Simulation summary

When the point defect Cl_O in SrCa(CO₃)₂ [Pmc2₁] (Wyck. 2b, frac. coords. 0.5 0.15 0.88) is calculated with r2SCAN with HSE06 band edges (remark: further charges may be stable), the unpaired electrons (charge +1) is 0.00, the unpaired electrons (charge 0) is 1 and the unpaired electrons (charge -1) is 0.00.
We ran r2SCAN with HSE06 band edges on the point defect Zr_Bi in Bi₂O₃ [P2₁/c] (on the 4e position, fractional coordinates 0.07, 0.13, 0.16) and found that its unpaired electrons (charge +1) is 0.00, its unpaired electrons (charge 0) is 1 and its unpaired electrons (charge -1) is 0.00.
When O vacancy in La3Mo4O16F [P-1] (site 2i at 0.45 0.83 0.0) is calculated with r2SCAN with HSE06 band edges (remark: further charges may be stable), the unpaired electrons (charge +2) is 0.00, the unpaired electrons (charge +1) is 1 and the unpaired electrons (charge 0) is 0.00.
We ran r2SCAN with HSE06 band edges on Cd vacancy in Mg2HgCdS4 [I-42m] (remark: further charges may be stable) and found that its unpaired electrons (charge +4) is 0.00, its unpaired electrons (charge +3) is 1, its unpaired electrons (charge +2) is 0.00, its unpaired electrons (charge 0) is 0.00, its unpaired electrons (charge -1) is 1 and its unpaired electrons (charge -2) is 0.00.
When the point defect Fe_Mg in AgMg₂InSe₄ [I4̄2m] is calculated with r2SCAN+rVV10 with HSE06 band edges, the unpaired electrons (charge +1) is 5 and the unpaired electrons (charge 0) is 4.
We ran r2SCAN with HSE06 band edges on the point defect C_O in NaNO [P2₁/c] (on the 4e position, fractional coordinates 0.27, 0.55, 0.18) and found that its unpaired electrons (charge +2) is 0.00, its unpaired electrons (charge +1) is 1, its unpaired electrons (charge 0) is 0.00 and its unpaired electrons (charge -1) is 1.
When the point defect v_Ta in Rb₂CuTaSe₄ [Fddd] is calculated with r2SCAN+rVV10 with HSE06 band edges (remark: further charges may be stable), the unpaired electrons (charge +1) is 0.00, the unpaired electrons (charge 0) is 1, the unpaired electrons (charge -1) is 0.00, the unpaired electrons (charge -2) is 1 and the unpaired electrons (charge -3) is 0.00.
When the point defect v_Ta in Ta₂Pt₃Se₈ [Pbam] is calculated with r2SCAN with HSE06 band edges, the unpaired electrons (charge +1) is 0.00, the unpaired electrons (charge 0) is 1 and the unpaired electrons (charge -1) is 0.00.
When Sr vacancy in SrCa5O6 [C2/m] is calculated with r2SCAN with HSE06 band edges, the unpaired electrons (charge -1) is 1 and the unpaired electrons (charge -2) is 0.00.
When K vacancy in KBOF2 [P21/c] (site 4e at 0.1 0.09 0.43) is calculated with r2SCAN with HSE06 band edges (remark: further charges may be stable), the unpaired electrons (charge 0) is 1 and the unpaired electrons (charge -1) is 0.00.
We ran r2SCAN with HSE06 band edges on the point defect v_Ga in GaAlO₃ [R32] and found that its unpaired electrons (charge -2) is 1 and its unpaired electrons (charge -3) is 0.00.
We ran r2SCAN with HSE06 band edges on the point defect Wᵢ in macedonite (PbTiO₃) (remark: further charges may be stable) and found that its unpaired electrons (charge +6) is 0.00, its unpaired electrons (charge +5) is 1, its unpaired electrons (charge +3) is 1 and its unpaired electrons (charge 0) is 2.
We ran r2SCAN+rVV10 with HSE06 band edges on the point defect v_Se in TlDySe₂ [R3̄m] (remark: further charges may be stable) and found that its unpaired electrons (charge +2) is 0.00, its unpaired electrons (charge +1) is 1 and its unpaired electrons (charge 0) is 0.00.
When Te vacancy in Ag2CdSiTeSe3 [Cm] is calculated with r2SCAN+rVV10 with HSE06 band edges, the unpaired electrons (charge +2) is 0.00, the unpaired electrons (charge 0) is 0.00, the unpaired electrons (charge -1) is 1 and the unpaired electrons (charge -2) is 0.00.
When the point defect S_N in CuC₃NH₄I [P1̄] is calculated with r2SCAN+rVV10 with HSE06 band edges, the unpaired electrons (charge +1) is 0.00, the unpaired electrons (charge 0) is 1 and the unpaired electrons (charge -1) is 0.00.
When the point defect Si_P in Ca₅Al₂P₆ [Pbam] (Wyckoff site 4h, x = 0.01, y = 0.41, z = 0.5) is calculated with r2SCAN with HSE06 band edges, the unpaired electrons (charge +1) is 0.00, the unpaired electrons (charge 0) is 1 and the unpaired electrons (charge -1) is 0.00.
We ran r2SCAN+rVV10 with HSE06 band edges on the point defect Cl_O in C₁₇H₁₅N₃O₄S [P1̄] (Wyckoff site 2i, x = 0.48, y = 0.56, z = 0.74) and found that its unpaired electrons (charge +1) is 0.00, its unpaired electrons (charge 0) is 1 and its unpaired electrons (charge -1) is 0.00.
When the point defect F_S in SrS₃ [P4̄2₁m] (on the 4e position, fractional coordinates 0.18, 0.68, 0.47) is calculated with r2SCAN with HSE06 band edges, the unpaired electrons (charge +1) is 0.00, the unpaired electrons (charge 0) is 1 and the unpaired electrons (charge -1) is 0.00.
When the point defect C_P in CdP₂ [Pna2₁] (site 4a: 0.01 0.73 0.15) is calculated with r2SCAN with HSE06 band edges, the unpaired electrons (charge +1) is 0.00, the unpaired electrons (charge 0) is 1 and the unpaired electrons (charge -1) is 0.00.
When the point defect Oᵢ in Pd(IO₃)₂ [Pbca] is calculated with r2SCAN+rVV10 with HSE06 band edges, the unpaired electrons (charge +2) is 0.00, the unpaired electrons (charge +1) is 1, the unpaired electrons (charge 0) is 0.00, the unpaired electrons (charge -1) is 1 and the unpaired electrons (charge -2) is 0.00.
We ran r2SCAN with HSE06 band edges on Cl on O's site in hexagonal Y2O2S [P-3m1] and found that its unpaired electrons (charge +1) is 0.00, its unpaired electrons (charge 0) is 1 and its unpaired electrons (charge -1) is 0.00.
When the point defect Srᵢ in BaSr₃F₈ [Pm3̄m] is calculated with r2SCAN with HSE06 band edges, the unpaired electrons (charge +2) is 0.00, the unpaired electrons (charge +1) is 1 and the unpaired electrons (charge 0) is 2.
When the point defect Fe_Mg in MgSiAsP [Cc] is calculated with r2SCAN with HSE06 band edges, the unpaired electrons (charge +1) is 5, the unpaired electrons (charge 0) is 4 and the unpaired electrons (charge -1) is 3.
When the point defect Mg_Lu in Lu₂Mo₃O₁₂ [Pbcn] is calculated with r2SCAN with HSE06 band edges, the unpaired electrons (charge +1) is 0.00, the unpaired electrons (charge 0) is 1 and the unpaired electrons (charge -1) is 0.00.